DFT results

NaAlAsH (P63mc) (external pressure of 6 GPa) was studied in PBEsol+D3(BJ)-ATM, where its lowest zone-center optical phonon frequency (negative if imaginary) equals 85.41 cm-1, its average high-frequency dielectric constant equals 7.101, its static refractive index n(0) averaged over directions equals 2.665 and its birefringence (ne − no) equals -0.407.